First-principles data

InGaZnO4 (amorphous, quench rate = 3 K/ps), O atom (bonded to 2 In and 1 Zn; 1.82 Å from the defect) at interstitial H (charge -1; as a hydroxyl; nearest metals In at 2.5 Å, In at 2.5 Å, In at 2.7 Å, Zn at 2.8 Å and Zn at 2.8 Å) by DFT (r2SCAN) (remark: such values missed their lab check; a learned potential made the glass; it may ionize in a larger cell; metals trap two of the electrons, and in HSE06 such forms are almost never as stable as charge +1; includes a lasting rearrangement of the glass) => quadrupole coupling C_Q of ¹⁷O 2.95 MHz, field-gradient asymmetry η 0.57
amorphous indium gallium zinc oxide with an atomic ratio of In:Ga:Zn = 1:3:2, O atom (bonded to 2 Ga and 1 Zn; 3.64 Å from the defect) at interstitial H (charge +1; as a hydroxyl; nearest metals Ga at 2.4 Å, Zn at 2.5 Å, Zn at 2.8 Å, Zn at 2.9 Å and Zn at 2.9 Å) by DFT (r2SCAN) (remark: such values missed their lab check; a learned potential made the glass) => quadrupole coupling C_Q of ¹⁷O 4.90 MHz, field-gradient asymmetry η 0.45
amorphous indium gallium zinc oxide with an atomic ratio of In:Ga:Zn = 1:1:2, O atom (bonded to 1 In and 2 Zn at 1.83 to 2.04 Å), sample 6, generated by quenching, no defect introduced by LAK on r2SCAN geometries (remark: such values missed their lab check; a learned potential made the glass) => quadrupole coupling C_Q of ¹⁷O 4.48 MHz
amorphous indium gallium zinc oxide with an atomic ratio of In:Ga:Zn = 2:2:1, O atom (bonded to 3 In and 1 Zn at 1.93 to 2.27 Å), sample 3, generated by quenching, no defect introduced by r2SCAN with semicore states (remark: such values missed their lab check; a learned potential made the glass) => quadrupole coupling C_Q of ¹⁷O 1.45 MHz
amorphous indium gallium zinc oxide with an atomic ratio of In:Ga:Zn = 3:1:1, O atom (bonded to 2 In, 1 Ga and 1 Zn at 1.87 to 2.27 Å), sample 3, generated by quenching, no defect introduced by HSE06 on r2SCAN geometries (remark: such values missed their lab check; a learned potential made the glass) => quadrupole coupling C_Q of ¹⁷O -1.77 MHz
amorphous In-Zn oxide (In:Zn = 1:1), O atom (neighbours In at 2.05 Å (which has 5 O), In at 2.09 Å (5 O), In at 2.17 Å (6 O); 2.53 Å from the defect) at an O vacancy holding one H (charge +1; as H on metal; the missing O was bonded to 4 In; nearest metals In at 2.1 Å, In at 2.2 Å, In at 2.2 Å, In at 2.4 Å and Zn at 3.5 Å) by LAK on r2SCAN geometries (remark: such values missed their lab check; a learned potential made the glass) => quadrupole coupling C_Q of ¹⁷O -3.23 MHz, field-gradient asymmetry η 0.48
amorphous In-Zn-O with In:Zn = 1:3, O atom (bonded to 1 In and 3 Zn; 2.87 Å from the defect) at an O vacancy (charge +2; the missing O was bonded to 1 In and 3 Zn; nearest metals In at 2.1 Å, Zn at 2.3 Å, Zn at 2.7 Å, Zn at 3.1 Å and Zn at 3.2 Å) by HSE06 on r2SCAN geometries (remark: such values missed their lab check; a learned potential made the glass) => quadrupole coupling C_Q of ¹⁷O 4.67 MHz
amorphous Ga-Zn-O with Ga:Zn = 1:1, O atom (bonded to 1 Ga and 3 Zn; 3.01 Å from the defect) at interstitial H (charge +1; as a hydroxyl; nearest metals Ga at 2.2 Å, Zn at 2.4 Å, Zn at 2.5 Å, Zn at 2.6 Å and Ga at 2.7 Å) by HSE06 on r2SCAN geometries (remark: such values missed their lab check; a learned potential made the glass) => quadrupole coupling C_Q of ¹⁷O 2.49 MHz
amorphous indium gallium zinc oxide with an atomic ratio of In:Ga:Zn = 2:1:2, O atom (bonded to 1 In and 3 Ga; 3.28 Å from the defect) at interstitial H (charge -1; as H on metal; nearest metals In at 1.8 Å, In at 2.0 Å, In at 3.0 Å, Ga at 3.0 Å and Zn at 3.2 Å) by LAK on r2SCAN geometries (remark: such values missed their lab check; a learned potential made the glass; usually not the lowest form at this charge) => quadrupole coupling C_Q of ¹⁷O -1.85 MHz
a-In2O3, O atom (bonded to 4 In at 2.13 to 2.37 Å), sample 2, generated by quenching, no defect introduced by HSE06 on r2SCAN geometries (remark: such values missed their lab check; a learned potential made the glass) => quadrupole coupling C_Q of ¹⁷O 1.14 MHz
amorphous Ga-Zn-O with Ga:Zn = 1:2, O atom (neighbours Ga at 1.95 Å (which has 4 O), Ga at 1.95 Å (4 O), Ga at 1.97 Å (3 O), Zn at 2.20 Å (4 O); 2.59 Å from the defect) at an O vacancy (charge 0; the missing O was bonded to 2 Ga and 2 Zn; nearest metals Ga at 1.6 Å, Ga at 1.7 Å, Zn at 2.6 Å, Zn at 2.8 Å and Zn at 3.3 Å) by DFT (r2SCAN) (remark: such values missed their lab check; a learned potential made the glass; includes a lasting rearrangement of the glass) => quadrupole coupling C_Q of ¹⁷O 2.65 MHz, field-gradient asymmetry η 0.23
amorphous indium gallium zinc oxide with an atomic ratio of In:Ga:Zn = 5:1:6, O atom (bonded to 1 In, 1 Ga and 2 Zn; 3.51 Å from the defect) at interstitial H (charge -1; as H on metal; nearest metals Ga at 1.6 Å, Ga at 2.4 Å, Zn at 2.4 Å, Zn at 2.9 Å and In at 3.2 Å) by LAK on r2SCAN geometries (remark: such values missed their lab check; a learned potential made the glass; usually not the lowest form at this charge) => quadrupole coupling C_Q of ¹⁷O 1.55 MHz